Simulation summary

Formula  Space group  Case  Method  Remark  Result
ScMo2Al4 intermetallic  I4/mmm, no. 139  neutral vacant molybdenum site (VMo), 28-atom cell, from the pure elements  AM05  doubtful: it includes the strain energy of another functional's geometry  E_form 2.2 eV
Ru2Si  Pnma  Fe substituting for Si, 1 in 8  LDA  -  density of states within about 0.4 eV of the Fermi energy 0.800 states/eV per atom
Ti3Ru2Cu intermetallic  P4/mmm, no. 123  copper-site gold (AuCu), 1 in 4  r2SCAN  -  substitutional energy -0.5 eV
Zr5RuFe4 intermetallic  P4/mmm, no. 123  (101) facet, 6.2 Å film  r2SCAN  -  density of states within about 0.2 eV of the Fermi energy 0.780 states/eV per atom; spin polarization P close to the Fermi level -31.61 %; max. atomic spin moment ms 2.966 μ_B